Calculated properties

rev-vdW-DF2//r2SCAN+rVV10 run on HfF4(-111), reaction Hf* + F* + C2H6(g) → Hf(C2H5)* + HF(g) at a top Hf atom (originally bonded to 6 F), 1.78 nm² cell (remark: not checked against measurements) finished: energy of reaction for ligand uptake = 2.35 eV
RPBE//r2SCAN+rVV10 run on β-PbF2(111) surface, reaction PbCl* + F* + SiCl4(g) → PbCl2* + SiFCl3(g) at a top Pb atom (originally bonded to 7 F), surface unit cell of 1.35 nm² (remark: not checked against measurements; may include a rearrangement of the surface) finished: energy of reaction for ligand uptake = -0.72 eV